First-principles data

BaPbPI in No. 25 (1 GPa) was studied in HSE06, where its calculated VBM–CBM gap equals 0.47 eV.

lead(II) fluoride in No. 19 (at the lattice parameters of SnF₂) was studied in PBEsol, where its average nearest-neighbour interatomic distance equals 2.327 Å and its Pb-site bond length averaged over the 4 nearest neighbours equals 2.358 Å.

ordered Sr₀.₅Ca₀.₅ in No. 51 was studied in r²SCAN, where its B_0 equals 14 GPa.

B2 PtTi in Pm-3m was studied in PBE, where its mean Fermi speed equals 3.783 10⁵ m/s.

A sheet of CrCl3 (+3% biaxial strain in its plane) was studied in HSE06, where its net magnetization equals 0.75 μB per atom.

Within PBEsol, MnNbC₂ in No. 38 is found to have a net magnetization of 0.22 μB per atom.

CoAg₂Cu₂ in No. 160 was studied in MACE-MPA-0 (machine-learned potential), where its lowest zone-centre optic mode frequency (negative when imaginary) equals 48.11 1/cm.

Within GFN1-xTB (tight binding), an atomically thin sheet of ordered W₀.₅Mo₀.₅S₂ (+0.75% equibiaxial in-plane strain) is found to have a calculated VBM–CBM gap of 1.53 eV.